First-principles data

| compound | space group | functional | remark | density of states within about 0.4 eV of the Fermi level [states/eV per atom] | spin polarisation near the Fermi level [%] | largest spin moment on one atom [μB] |
|---|---|---|---|---|---|---|
| CrPd5Te (chromium palladium telluride) | P4/mmm | r2SCAN+rVV10 | not the ground state | 0.763 | 61.80 | 3.673 |